Q: What does DFT (r2SCAN) give for the (201) TiV2O4 surface in No. 65 (remark: on (201), O next to V, H to Ti)?
A: The energy barrier for dissociating gaseous H2O on the surface (r²SCAN) is 0.91 eV, the DFT-r2SCAN reaction barrier for H2O dissociation from the adsorbed molecular precursor is 1.76 eV and the H2O dissociation TS energy (r2SCAN) is 0.91 eV.

Q: What does DFT (r2SCAN) give for the (001) TaNb2B4 surface in No. 71 (remark: on (001), O nearest to Nb, H to B)?
A: The DFT-r2SCAN reaction barrier for H2O dissociation from the adsorbed molecular precursor is 0.07 eV and the H2O dissociation TS energy (r2SCAN) is -0.808 eV.

Task: estimate the hybrid DFT (HSE06) result for Bi2InO4F in No. 119.
Answer: calculated Eg^dir 3.18 eV

Q: What does r2SCAN+rVV10 give for LiZr2(PO4)3 in No. 14?
A: The calculated energy band gap is 5.13 eV.

Task: estimate the r2SCANh result for Pb16ZrTi7O32 in No. 8.
Answer: calculated energy band gap 3.59 eV

Task: estimate the DFT (r2SCAN) result for the (10-10) Cu2Au surface in No. 164.
Answer: electron work function 4.98 eV

Q: What does DFT (r2SCAN) give for the (01-12) surface of TaNi in R-3m?
A: The surface energy per unit area is 2.81 J m-2.

Q: What does r2SCAN+rVV10 give for a neutral O-site vacancy in Te3SeO8 in No. 2?
A: The net moment change per monovacancy (ΔM_vac) is 0.00 μB.

Q: What does r2SCAN+U give for NiNb2O6 in No. 2?
A: The Wulff shape elongation is 1.13, the particle flatness (Wulff model) is 1.1, the area fraction of the dominant facet family in the Wulff shape is 15 %, the area-weighted mean surface energy from the Wulff construction is 0.86 J m-2, the formation energy E_f of 5 nm NPs is -2.485 eV atom⁻¹ and the sphericity of the Wulff shape is 0.93.

Task: estimate the HSE06 with spin-orbit coupling where it matters, at 300 K result for Ca2In2O5 in No. 46.
Answer: n-type DOS effective mass md* at the HSE06 level 0.36 m₀

Task: estimate the DFT (r2SCAN) result for ErCu4Be in R3m.
Answer: E_ads of H2O (r2SCAN) -0.97 eV, E_ads of NH3 (r2SCAN) -1.04 eV and H2O adsorption energy minus NH3 adsorption energy with the r2SCAN meta-GGA functional 0.069 eV

Q: What does DFT (r2SCAN) give for a neutral N-site vacancy in Hf2Zr2N3 in No. 166 (nitrogen-rich environment)?
A: The defect formation enthalpy ΔHf is 3.66 eV.

Task: estimate the DFT (r2SCAN) result for Pd5AuTe in No. 123.
Answer: net magnetic moment μ 0.00 μB per atom

Q: What does hybrid DFT (HSE06) give for Ag2HgSe2 in No. 12?
A: The calculated energy band gap is 1.20 eV.

Task: estimate the DFT (r2SCAN) result for the (111) surface of Ba2MgSeO6 in Fm-3m.
Answer: surface energy per unit area 1.11 J m-2

Q: What does DFT (r2SCAN) give for Ti5TaC3 in C2/m?
A: The area-weighted mean surface energy from the Wulff construction is 2.14 J m-2, the particle flatness (Wulff model) is 1.24, the Wulff shape elongation is 1.02 and the formation energy E_f of 5 nm NPs is -0.457 eV atom⁻¹.

Q: What does the study of a defect in HSE06 (with r2SCAN+rVV10's lattice and size correction) give for Ni on Zn's site in MgZn2Te3 in Cc?
A: The acceptor transition level of the defect above the valence band maximum (HSE06) is 1.21 eV and the HSE06 energy separation between the deepest defect level and the nearest band edge is 1.21 eV.

Task: estimate the r2SCAN+rVV10 result for MgSiF6 in No. 148.
Answer: enthalpy of formation -3.65 eV atom⁻¹

Task: estimate the derived from HSE06, and from the study of doping limits (r2SCAN, against HSE06's band edges) result for double perovskite Ba2ZnMoO6.
Answer: Fermi energy range ΔEF between the two doping limits 2.17 eV

Q: What does DFT (r2SCAN) give for Pd2S in Pnma?
A: The density is 8.47 g/cm^3, the E_compound − E_competing phases is 190 meV atom⁻¹, the energy of cohesion is 3.87 eV atom⁻¹ and the D(EF) is 0.46 per eV per atom.

Q: What does MS2 give for LaPd2In2 in No. 11?
A: The mean atomic volume is 21.1 Å3/atom.

Task: estimate the DFT (r2SCAN) result for Cu2HfSn in P63/mmc.
Answer: enthalpy of formation -0.23 eV atom⁻¹

Task: estimate the DFT (r2SCAN) result for the (51-2) CuCdAlTe3 surface in No. 8.
Answer: surface energy per unit area 0.35 J m-2

Task: estimate the hybrid DFT (HSE06) result for Mg3Zr2O7 in No. 139.
Answer: calculated energy band gap 2.02 eV